aqueous-phase rupture of the Ti–O linkage in Ti(OH)<sub>3</sub>-OTi(OH)<sub>3</sub>, a cluster mimicking TiO<sub>2</sub>, by HF<sub>2</sub>⁻ in the presence of NH<sub>4</sub>⁺, reactants plus 3 explicit H2O, preformed etchant complex conc. 1 M, incoming group attaches to the metal first
functional: LC-ωPBE-D3(BJ)/SMD//B3LYP-D4
remark: this method missed its lab check; the change with temperature is unreliable; the metal has fewer neighbors than in many solids, so may react far more easily than its film; the metal may hold too few waters; ωB97M-V's barriers on metals are below measured ones; forms with a further bridge, which can be much lower, were left out
log₁₀(k<sub>TST</sub>/s⁻¹) per bond (80 °C, [preassociated etchant] = 1 M): 4.7

single interstitial Ru atom in a-ZrO<sub>2</sub>, charge state q = -1, electron chemical potential at midgap, average over the cells' most stable sites
functional: r²SCAN
remark: not checked against measurements; a learned potential made the glass
E<sub>sol</sub> vs. bulk Ru: 4.43 eV
solution energy relative to a free Ru atom: -1.84 eV

aluminum nitride, hydrogen–hydrogen defect pair (H<sub>i</sub>–H<sub>i</sub>), charge -1, spin 1/2, about C3v symmetry, nucleus: N with 4 Al at 1.84 to 1.92 Å, 2.14 Å from the atom with the most spin, mean of 3 alike
functional: r2SCAN on HSE06 geometries
remark: this charge is never the stable one
e²Qq/h (¹⁴N): -0.52 MHz
Voronoi atomic spin population ρ: 0.089 electrons

amorphous InGaZnO4 of low density (5.53 g/cm³), O atom (bonded to 2 In and 1 Ga; 3.10 Å from the defect) at an O vacancy (charge 0; the missing O was bonded to 1 In, 1 Ga and 2 Zn; nearest metals Ga at 1.6 Å, Zn at 1.8 Å, In at 2.2 Å, Zn at 2.6 Å and Ga at 3.5 Å)
functional: r²SCAN
remark: such values missed their lab check; a learned potential made the glass
oxygen-17 quadrupolar coupling C_Q: 5.10 MHz
electric-field-gradient (EFG) asymmetry η: 0.34

freestanding (101)-oriented tetragonal HfO<sub>2</sub> (P42/nmc) thin film with a thickness of 5 cation layers, Miller indices referred to a 3.6 × 3.6 × 5.2 Å cell, under +1.5% biaxial strain, clean surfaces
functional: one-shot HSE06 on r2SCAN+rVV10 orbitals and geometries
remark: not checked against measurements; it may have no barrier to the lower form; only metastable
surface energy per unit area (mean of both faces, relative to the equally strained crystal): 1.24 J/m^2
excess energy over the strain-free bulk monoclinic polymorph (P21/c): 519.8 meV per cation

gaseous ScF3, name: scandium trifluoride
functional: ωB97M-V//ωB97X-D3(BJ)
ΔE<sub>relax</sub> (cation, neutral geometry → cation geometry): -1.18 eV
ΔE<sub>relax</sub> (anion, neutral geometry → anion geometry): -0.20 eV

zinc oxide, gallium–lithium defect pair (Ga<sub>Zn</sub>–Li<sub>Zn</sub>), charge 0, atom: Li with 4 O at 1.95 to 2.06 Å, part of the defect
functional: r2SCAN ΔSCF
remark: such values missed their lab check, which had only other elements
ΔE<sub>B</sub>(Li 1s) relative to Li_Zn (q = -1): 0.53 eV
initial-state Li 1s binding-energy shift with respect to the Li_Zn defect with charge -1: 0.51 eV
Li 1s XPS shift due to final-state effects (referenced to lithium substituting for zinc in the -1 charge state): 0.02 eV

MoHCp adsorbed on Mo/N-terminated β-Mo2N(001)
functional: r2SCAN+rVV10//rev-vdW-DF2
remark: the same calculation in rev-vdW-DF2 missed its lab check
formation energy, ΔE<sub>form</sub>, using solid Mo, CH<sub>4</sub> gas and H<sub>2</sub> gas as references: 4.80 eV

amorphous In-Ga-Zn oxide (In:Ga:Zn = 1:1:2), Ga atom (bonded to 4 O at 1.81 to 1.94 Å), defect-free, quenched sample 6
functional: HSE06 on r2SCAN geometries
remark: such values missed their lab check; a learned potential made the glass; the sign means little, as η is near 1
NQCC C_Q for Ga-71: 21.8 MHz

loss of H⁺ and 2 H<sub>2</sub>O from [Cu(C<sub>3</sub>H<sub>4</sub>N<sub>2</sub>)(H<sub>2</sub>O)<sub>3</sub>]⁺ in water to give [Cu(C<sub>3</sub>H<sub>4</sub>N<sub>2</sub>)(OH)], ligand, in any protonation state: pyrazole
functional: DLPNO-CCSD(T)/CBS//B3LYP-D4 plus ωB97M-V/SMD solvation with no outer waters and a literature proton hydration energy
remark: the same calculation in ωB97M-V/SMD missed its lab check; the method's mean absolute error on like measurements is 4.4 log units
acid dissociation exponent at 25 °C: 2.9

Lu<sub>3</sub>SnC (space group Pm-3m, cubic), r2SCAN-optimized geometry
functional: r2SCAN + Boltzmann transport with a constant mean free path
remark: this method missed its lab check
apparent carrier concentration from the magnitude of the mean Hall coefficient at 295 K: 0.972 ×10²² cm⁻³
μ<sub>Hall</sub>/ℓ (T = 295 K, MFP ℓ in nm): 3.11 cm²/(V s)

TiCl<sub>4</sub> adsorbed on the bare (110) facet of Nb, 0.81 intact molecules per nm²
functional: r2SCAN+rVV10
E<sub>def</sub>(surface): 0.32 eV
distortion energy of the adsorbate, E<sub>dist</sub>,ads: 3.82 eV
interaction energy (E<sub>int</sub>) of the distorted fragments, adsorbate and surface: -9.14 eV
E<sub>c</sub>^nl contribution to E<sub>ads</sub>: -0.78 eV
ΔZPE of adsorption: 0.02 eV
highest harmonic ν̃ of the adsorbate: 292 cm^-1